Calculated properties

At the r2SCAN+rVV10//rev-vdW-DF2 level, the reaction CH2CHNCH2* → CH2NCHCH* + H* on Al-terminated Ni2Al3(10-11) (remark: the same calculation in rev-vdW-DF2 missed its lab check) shows an activation barrier from the adsorbed reactant of 1.48 eV and an energy of the transition state relative to the gas-phase reactant of -2.00 eV.

At the DFT (r2SCAN) level, an O atom (bonded to 2 Ga and 1 Zn; to 2 Ga and 2 Zn without the defect; 2.84 Å from the defect) at an O vacancy (charge +2; the missing O was bonded to 3 Ga; nearest metals Ga at 2.0 Å, Ga at 2.1 Å, Ga at 2.7 Å, Ga at 2.7 Å and Zn at 3.2 Å) in a-GaZnO (Ga:Zn = 5:1) (remark: such values missed their lab check; a learned potential made the glass) shows a quadrupole coupling C_Q of ¹⁷O of -4.96 MHz and a field-gradient asymmetry η of 0.63.

At the DD-PBE0 on HSE06 geometries level, Cu_Ge in diamond-cubic germanium (at the measured lattice, charge -1, spin 1, about C3v symmetry, nucleus: Cu with 4 Ge at 2.31 to 2.35 Å, part of the defect and with the most spin) (remark: not checked against measurements; the ground state is unsure; probably depends on the cell's size; sensitive to the k-mesh; rough, as it's sensitive to the k-mesh) shows a quadrupole coupling eQVzz/h of ⁶³Cu of 24.0 MHz.

At the HISS level, the v_In-Hᵢ associate in IGZO (space group P2/m) (cations ordered, In site, first shell of 6 O with mean distance 2.19 Å, m_tot = 2 μB at q = +2 and 1 μB at q = +1) (remark: the same atoms are lower as another defect; one vibration describes it poorly; such barriers missed their lab check, and real ones can be far lower) shows a classical capture barrier from the configuration-coordinate curves (hole capture at charge +1) of 0.12 eV.

According to HSE06 on r2SCAN geometries, the 18 Zn atoms in In-Ga-Zn oxide (amorphous, 1:2:1 metal atomic ratio) (quenched structure 5, no defects) (remark: such values missed their lab check; a learned potential made the glass) has a mean size of the quadrupole coupling C_Q of ⁶⁷Zn (over all) of 18.4 MHz, a mean size of the quadrupole coupling C_Q of ⁶⁷Zn (over the 13 bonded to 4 O) of 19.3 MHz and a mean size of the quadrupole coupling C_Q of ⁶⁷Zn (over the 5 bonded to 5 O) of 15.8 MHz.

At the RPBE//rev-vdW-DF2 level, the surface dissociation step CH₃CH(CH₃)O* + * → CH₃CH(CH₂)O* + H* on Si/Ti-terminated Ti₅Si₃(0001) (remark: the program warned about an electronic state; further bonds break past the saddle) shows an activation barrier from the adsorbed reactant of 1.14 eV.

According to DFT (PBEsol), the band of the bend of OH bonded to Si (mixed with the Si-O stretch of OH bonded to Si; motion of the slab's own bonds; the lower in wavenumber of 2 such; 5 modes per cell) at the reacting site before the step O-H* + HfCl4 → O-HfCl3* + HCl on amorphous SiO₂ slab bearing 4.1 OH per square nanometer of surface (computational cell 1.5 nm² in area) (remark: such values missed their lab check in r2SCAN+rVV10; one small patch, and a learned potential made the glass) has a harmonic wavenumber (intensity-weighted mean) of 869 cm-1.

According to r2SCAN+rVV10//rev-vdW-DF2, the reaction chd* → cyclo[CH2CHCHCHCHCH]* + H* on Ir(111) precovered with 2.5 Me-amd per nm² (1.61 nm² cell, Me-amd: N,N'-dimethylacetamidinate, chd: 1,3-cyclohexadiene) (remark: the same calculation in rev-vdW-DF2 missed its lab check on clean surfaces' barriers; any barrier to entering the layer is left out) has an energy of the transition state relative to the gas-phase reactant of -1.40 eV.

According to DFT (r2SCAN), a Ga atom (with a share of the trapped electrons; neighbours O at 1.85, 1.89 and 1.92 Å; nearest metal Zn at 2.47 Å; 4.17 Å from the defect) at interstitial H (charge -1; as a hydroxyl; nearest metals Zn at 2.4 Å, Ga at 2.4 Å, Zn at 2.5 Å, Zn at 2.7 Å and Zn at 2.7 Å) in a-GaZnO (Ga:Zn = 1:5) (remark: a learned potential made the glass; metals trap two of the electrons, and in HSE06 such forms are almost never as stable as charge +1; includes a lasting rearrangement of the glass) has a gain of s electrons in the atom's sphere (relative to the same atom without the defect) of 0.09.

According to DFT (r2SCAN), Ge migration by the vacancy mechanism in MoP (space group P-6m2) (on P's site, paired with a vacancy of P) (remark: this method missed its lab check) has an activation energy of diffusion at a fixed vacancy concentration of 1.92 eV.

According to PBE0-D3(BJ)//ωB97X-D3(BJ), the gas-phase dissociative electron attachment e⁻ + CoCp(CO)(thf) → Co(CO)(thf) + Cp⁻ (thf: tetrahydrofuran) (remark: not checked against measurements; a ground state's spin is unsure) has a thermochemical threshold energy at 0 K of 1.27 eV.

At the r2SCAN+rVV10 level, a GaSe multilayer of 4 layers with stacking sequence AbbA, CaaC, AbbA, BaaB (stacking listed bottom to top, anions in uppercase) (remark: not checked against measurements) shows an interlayer binding energy (per interface) of 15.02 meV/Å², an electrostatic potential step (vacuum above minus below) of -1.4 mV and an out-of-plane 2D polarization (positive upward) of -0.012 pC/m.